Relaxed structures from a DFT study of SiH3 adsorbed on Rh(211) precovered with 5.6 Cl per nm²

They can include metastable forms and reference structures, such as a clean host or a free molecule. Learned potentials proposed many of the starting structures, and made any amorphous part.

A slab (Cl6H3Rh72Si), relaxed in rev-vdW-DF2 with the first 36 atoms held:
82
Lattice="10.4379 0 0 -2.0876 10.227 0 0 0 25" pbc="T T F"
Rh 9.394 0.852 6
Rh 7.307 2.557 6
Rh 5.219 4.261 6
Rh 3.131 5.966 6
Rh 1.044 7.67 6
Rh -1.044 9.375 6
Rh 3.479 0 6.778
Rh 1.392 1.704 6.778
Rh -0.696 3.409 6.778
Rh 7.654 5.114 6.778
Rh 5.567 6.818 6.778
Rh 3.479 8.523 6.778
Rh 5.915 0.852 7.556
Rh 3.827 2.557 7.556
Rh 1.74 4.261 7.556
Rh -0.348 5.966 7.556
Rh 8.002 7.67 7.556
Rh 5.915 9.375 7.556
Rh 0 0 8.334
Rh 8.35 1.704 8.334
Rh 6.263 3.409 8.334
Rh 4.175 5.114 8.334
Rh 2.088 6.818 8.334
Rh 0 8.523 8.334
Rh 2.436 0.852 9.112
Rh 0.348 2.557 9.112
Rh 8.698 4.261 9.112
Rh 6.611 5.966 9.112
Rh 4.523 7.67 9.112
Rh 2.436 9.375 9.112
Rh 6.959 0 9.89
Rh 4.871 1.704 9.89
Rh 2.783 3.409 9.89
Rh 0.696 5.114 9.89
Rh -1.392 6.818 9.89
Rh 6.959 8.523 9.89
Rh 9.382 0.838 10.636
Rh 5.224 4.231 10.623
Rh 3.123 5.958 10.621
Rh 1.02 7.668 10.608
Rh -1.054 9.361 10.634
Rh 7.291 2.546 10.659
Rh 1.377 1.698 11.416
Rh 9.744 3.383 11.435
Rh 7.654 5.087 11.437
Rh 5.558 6.808 11.412
Rh 3.47 8.518 11.426
Rh 1.373 10.205 11.441
Rh 5.936 0.844 12.185
Rh 3.84 2.565 12.207
Rh 1.737 4.275 12.204
Rh -0.351 5.991 12.206
Rh 7.987 7.684 12.193
Rh 5.911 9.349 12.248
Rh 4.209 5.098 12.935
Rh 2.059 6.851 12.93
Rh 8.357 1.69 12.979
Rh 6.289 3.429 13.041
Rh 0 8.523 12.983
Rh 8.343 10.216 12.968
Rh 2.426 0.823 13.685
Rh 0.334 2.528 13.703
Rh 8.733 4.28 13.721
Rh 6.623 5.999 13.712
Rh 2.426 9.384 13.73
Rh 4.477 7.591 13.885
Rh -1.37 6.871 14.434
Rh 4.861 1.675 14.502
Rh 4.835 10.223 14.486
Rh 2.857 3.453 14.597
Rh 0.702 5.268 14.624
Rh 6.976 8.533 14.553
Si 2.998 5.818 14.837
Cl 6.178 3.475 15.427
H 3.991 6.982 15.504
Cl 1.633 1.699 15.76
H 3.431 4.398 15.845
H 1.429 6.16 15.8
Cl 8.715 0.239 15.968
Cl 9.554 4.033 15.958
Cl 2.83 10.024 16.06
Cl 7.982 7.391 16.421

A slab (Cl6H3Rh72Si), relaxed in rev-vdW-DF2 with the first 36 atoms held:
82
Lattice="10.4379 0 0 -2.0876 10.227 0 0 0 25" pbc="T T F"
Rh 9.394 0.852 6
Rh 7.307 2.557 6
Rh 5.219 4.261 6
Rh 3.131 5.966 6
Rh 1.044 7.67 6
Rh -1.044 9.375 6
Rh 3.479 0 6.778
Rh 1.392 1.704 6.778
Rh -0.696 3.409 6.778
Rh 7.654 5.114 6.778
Rh 5.567 6.818 6.778
Rh 3.479 8.523 6.778
Rh 5.915 0.852 7.556
Rh 3.827 2.557 7.556
Rh 1.74 4.261 7.556
Rh -0.348 5.966 7.556
Rh 8.002 7.67 7.556
Rh 5.915 9.375 7.556
Rh 0 0 8.334
Rh 8.35 1.704 8.334
Rh 6.263 3.409 8.334
Rh 4.175 5.114 8.334
Rh 2.088 6.818 8.334
Rh 0 8.523 8.334
Rh 2.436 0.852 9.112
Rh 0.348 2.557 9.112
Rh 8.698 4.261 9.112
Rh 6.611 5.966 9.112
Rh 4.523 7.67 9.112
Rh 2.436 9.375 9.112
Rh 6.959 0 9.89
Rh 4.871 1.704 9.89
Rh 2.783 3.409 9.89
Rh 0.696 5.114 9.89
Rh -1.392 6.818 9.89
Rh 6.959 8.523 9.89
Rh 9.384 0.843 10.629
Rh 5.227 4.224 10.625
Rh 3.128 5.958 10.623
Rh 1.02 7.669 10.607
Rh -1.06 9.359 10.635
Rh 7.29 2.546 10.663
Rh 1.385 1.693 11.408
Rh 9.734 3.384 11.444
Rh 7.655 5.094 11.42
Rh 5.561 6.806 11.405
Rh 3.463 8.511 11.438
Rh 1.37 10.215 11.436
Rh 5.935 0.836 12.205
Rh 3.842 2.564 12.206
Rh 1.739 4.273 12.206
Rh -0.343 5.99 12.186
Rh 7.99 7.698 12.234
Rh 5.909 9.343 12.215
Rh 4.221 5.09 12.936
Rh 2.067 6.838 12.926
Rh 10.428 0.003 12.965
Rh 8.356 1.69 12.985
Rh -0.001 8.518 12.966
Rh 6.292 3.426 13.071
Rh 2.415 0.844 13.678
Rh 0.32 2.537 13.703
Rh 8.751 4.274 13.72
Rh 6.62 5.982 13.699
Rh 2.425 9.364 13.732
Rh 4.504 7.608 13.861
Rh 6.968 0.011 14.436
Rh 4.865 1.623 14.531
Rh 9.044 6.804 14.481
Rh 2.862 3.468 14.601
Rh 0.741 5.262 14.614
Rh 6.982 8.574 14.568
Si 3.051 5.829 14.843
Cl 6.215 3.355 15.457
H 4.021 6.991 15.5
Cl 1.42 1.866 15.732
H 3.478 4.388 15.841
H 1.553 6.144 15.771
Cl -1.442 8.597 15.958
Cl 2.172 10.022 16.006
Cl 9.289 4.792 16.057
Cl 5.86 9.598 16.438

A slab (Cl6H3Rh72Si), relaxed in rev-vdW-DF2 with the first 36 atoms held:
82
Lattice="10.4379 0 0 -2.0876 10.227 0 0 0 25" pbc="T T F"
Rh 9.394 0.852 6
Rh 7.307 2.557 6
Rh 5.219 4.261 6
Rh 3.131 5.966 6
Rh 1.044 7.67 6
Rh -1.044 9.375 6
Rh 3.479 0 6.778
Rh 1.392 1.704 6.778
Rh -0.696 3.409 6.778
Rh 7.654 5.114 6.778
Rh 5.567 6.818 6.778
Rh 3.479 8.523 6.778
Rh 5.915 0.852 7.556
Rh 3.827 2.557 7.556
Rh 1.74 4.261 7.556
Rh -0.348 5.966 7.556
Rh 8.002 7.67 7.556
Rh 5.915 9.375 7.556
Rh 0 0 8.334
Rh 8.35 1.704 8.334
Rh 6.263 3.409 8.334
Rh 4.175 5.114 8.334
Rh 2.088 6.818 8.334
Rh 0 8.523 8.334
Rh 2.436 0.852 9.112
Rh 0.348 2.557 9.112
Rh 8.698 4.261 9.112
Rh 6.611 5.966 9.112
Rh 4.523 7.67 9.112
Rh 2.436 9.375 9.112
Rh 6.959 0 9.89
Rh 4.871 1.704 9.89
Rh 2.783 3.409 9.89
Rh 0.696 5.114 9.89
Rh -1.392 6.818 9.89
Rh 6.959 8.523 9.89
Rh 9.388 0.843 10.626
Rh 5.229 4.226 10.627
Rh 3.127 5.958 10.617
Rh 1.006 7.668 10.619
Rh 7.281 2.538 10.655
Rh -1.051 9.358 10.658
Rh 1.37 1.694 11.446
Rh 9.731 3.394 11.402
Rh 7.644 5.09 11.447
Rh 5.56 6.797 11.429
Rh 3.469 8.509 11.402
Rh 1.368 10.217 11.413
Rh 5.922 0.842 12.214
Rh 3.837 2.569 12.184
Rh 1.748 4.258 12.205
Rh -0.347 5.983 12.205
Rh 7.986 7.699 12.196
Rh 5.898 9.348 12.208
Rh 4.203 5.103 12.93
Rh 2.055 6.839 12.916
Rh 10.414 0.005 12.99
Rh 8.353 1.683 12.963
Rh 0.017 8.558 13.03
Rh 6.282 3.438 13.057
Rh 2.427 0.89 13.716
Rh 0.336 2.519 13.71
Rh 8.724 4.267 13.694
Rh 6.629 6.002 13.734
Rh 2.463 9.386 13.7
Rh 4.45 7.622 13.889
Rh 6.933 0.015 14.457
Rh 4.838 1.608 14.518
Rh 9.032 6.811 14.507
Rh 6.954 8.553 14.499
Rh 2.883 3.468 14.596
Rh 0.744 5.216 14.602
Si 3.017 5.862 14.837
Cl 0.047 8.509 15.423
Cl 6.344 3.186 15.458
H 3.964 7.083 15.506
Cl -0.554 3.503 15.745
H 3.568 4.478 15.752
H 1.525 6.014 15.835
Cl 2.964 1.563 16.099
Cl 7.238 6.559 16.093
Cl 6.326 10.068 16.25

A slab (Cl6H3Rh72Si), relaxed in rev-vdW-DF2 with the first 36 atoms held:
82
Lattice="10.4379 0 0 -2.0876 10.227 0 0 0 25" pbc="T T F"
Rh 9.394 0.852 6
Rh 7.307 2.557 6
Rh 5.219 4.261 6
Rh 3.131 5.966 6
Rh 1.044 7.67 6
Rh -1.044 9.375 6
Rh 3.479 0 6.778
Rh 1.392 1.704 6.778
Rh -0.696 3.409 6.778
Rh 7.654 5.114 6.778
Rh 5.567 6.818 6.778
Rh 3.479 8.523 6.778
Rh 5.915 0.852 7.556
Rh 3.827 2.557 7.556
Rh 1.74 4.261 7.556
Rh -0.348 5.966 7.556
Rh 8.002 7.67 7.556
Rh 5.915 9.375 7.556
Rh 0 0 8.334
Rh 8.35 1.704 8.334
Rh 6.263 3.409 8.334
Rh 4.175 5.114 8.334
Rh 2.088 6.818 8.334
Rh 0 8.523 8.334
Rh 2.436 0.852 9.112
Rh 0.348 2.557 9.112
Rh 8.698 4.261 9.112
Rh 6.611 5.966 9.112
Rh 4.523 7.67 9.112
Rh 2.436 9.375 9.112
Rh 6.959 0 9.89
Rh 4.871 1.704 9.89
Rh 2.783 3.409 9.89
Rh 0.696 5.114 9.89
Rh -1.392 6.818 9.89
Rh 6.959 8.523 9.89
Rh 9.381 0.838 10.636
Rh 5.224 4.231 10.623
Rh 3.122 5.958 10.622
Rh 1.019 7.668 10.608
Rh -1.054 9.362 10.635
Rh 7.291 2.546 10.659
Rh 1.377 1.698 11.416
Rh 9.744 3.383 11.435
Rh 7.653 5.088 11.437
Rh 5.558 6.808 11.412
Rh 3.469 8.518 11.426
Rh 1.373 10.205 11.442
Rh 5.935 0.844 12.185
Rh 3.84 2.565 12.208
Rh 1.737 4.275 12.204
Rh -0.351 5.992 12.206
Rh 7.987 7.684 12.193
Rh 5.91 9.35 12.248
Rh 4.208 5.098 12.935
Rh 2.058 6.851 12.931
Rh 8.357 1.69 12.979
Rh 6.288 3.429 13.041
Rh -0.001 8.523 12.984
Rh 8.342 10.216 12.968
Rh 2.426 0.823 13.686
Rh 0.334 2.528 13.703
Rh 8.733 4.28 13.721
Rh 6.623 5.999 13.712
Rh 2.426 9.385 13.73
Rh 4.476 7.593 13.883
Rh -1.371 6.871 14.434
Rh 4.861 1.677 14.502
Rh 4.836 10.223 14.487
Rh 2.856 3.453 14.597
Rh 0.702 5.268 14.623
Rh 6.973 8.532 14.551
Si 2.998 5.818 14.838
Cl 6.178 3.477 15.427
H 3.989 6.982 15.503
Cl 1.639 1.696 15.764
H 3.43 4.401 15.845
H 1.432 6.162 15.797
Cl 8.72 0.239 15.965
Cl 9.558 4.024 15.955
Cl 2.832 10.027 16.061
Cl 7.96 7.37 16.418

A slab (Cl6H3Rh72Si), relaxed in rev-vdW-DF2 with the first 36 atoms held:
82
Lattice="10.4379 0 0 -2.0876 10.227 0 0 0 25" pbc="T T F"
Rh 9.394 0.852 6
Rh 7.307 2.557 6
Rh 5.219 4.261 6
Rh 3.131 5.966 6
Rh 1.044 7.67 6
Rh -1.044 9.375 6
Rh 3.479 0 6.778
Rh 1.392 1.704 6.778
Rh -0.696 3.409 6.778
Rh 7.654 5.114 6.778
Rh 5.567 6.818 6.778
Rh 3.479 8.523 6.778
Rh 5.915 0.852 7.556
Rh 3.827 2.557 7.556
Rh 1.74 4.261 7.556
Rh -0.348 5.966 7.556
Rh 8.002 7.67 7.556
Rh 5.915 9.375 7.556
Rh 0 0 8.334
Rh 8.35 1.704 8.334
Rh 6.263 3.409 8.334
Rh 4.175 5.114 8.334
Rh 2.088 6.818 8.334
Rh 0 8.523 8.334
Rh 2.436 0.852 9.112
Rh 0.348 2.557 9.112
Rh 8.698 4.261 9.112
Rh 6.611 5.966 9.112
Rh 4.523 7.67 9.112
Rh 2.436 9.375 9.112
Rh 6.959 0 9.89
Rh 4.871 1.704 9.89
Rh 2.783 3.409 9.89
Rh 0.696 5.114 9.89
Rh -1.392 6.818 9.89
Rh 6.959 8.523 9.89
Rh 9.378 0.84 10.638
Rh 7.287 2.545 10.645
Rh 1.035 7.655 10.634
Rh -1.055 9.357 10.636
Rh 5.2 4.234 10.685
Rh 3.11 5.944 10.676
Rh 1.391 1.687 11.394
Rh 9.723 3.405 11.406
Rh 7.642 5.096 11.4
Rh 5.565 6.819 11.393
Rh 3.473 8.517 11.393
Rh 1.373 10.208 11.409
Rh 5.904 0.829 12.208
Rh 3.835 2.547 12.239
Rh 1.737 4.255 12.199
Rh -0.365 5.952 12.236
Rh 7.994 7.685 12.188
Rh 5.919 9.386 12.257
Rh 0.025 0.019 12.98
Rh 8.36 1.698 12.95
Rh 6.259 3.403 13.03
Rh 4.209 5.153 13.008
Rh 2.109 6.821 12.969
Rh -0.036 8.535 12.956
Rh 2.414 0.856 13.69
Rh 0.32 2.523 13.697
Rh 8.704 4.253 13.724
Rh 6.613 6.016 13.691
Rh 4.536 7.678 13.702
Rh 2.426 9.355 13.711
Rh 9.018 6.827 14.443
Rh 6.921 0 14.531
Rh 4.804 1.607 14.539
Rh 6.973 8.52 14.54
Rh 2.783 3.398 14.616
Rh 0.631 5.183 14.609
Cl 7.065 3.616 15.333
Cl 1.577 7.514 15.266
Cl 4.127 5.246 15.402
H 3.497 2.239 15.611
Cl 8.908 0.298 15.829
Si 0.849 3.218 15.822
H 0.119 4.911 16.144
Cl 5.553 0.431 16.445
Cl 7.888 7.312 16.424
H 0.467 2.692 17.169
